DFT results

| Formula | Space group | Case | Functional | Result | experiment |
|---|---|---|---|---|---|
| NaGaSe$_{2}$ | I-42d, #122 | - | DFT-r2SCAN | Debye temperature from elastic constants 169.1 K | - |
| Hf$_{5}$CuSb$_{3}$ | P6$_{3}$/mcm, #193 | neutral Hf vacancy (7-fold site), 36-atom cell, from the pure elements | DFT-PBEsol | formation energy 1.7 eV | - |
| SnS | Cmc21 | sheet, 5 layers | r²SCAN+rVV10 | E$_{vac}$ − E$_{CBM}$ 3.5 eV | SnS (Pnma): electron affinity 3.65 eV (single crystal, 300 K, XPS and IPES) |
| TaPd$_{14}$Cu | P4/mmm, #123 | neutral Cu on the Pd site (site 3 of 5), 32-atom cell | DFT-r2SCAN | mean density of states in a window of roughly ±0.4 eV centred on E$_{F}$ 0.916 states/eV per atom | - |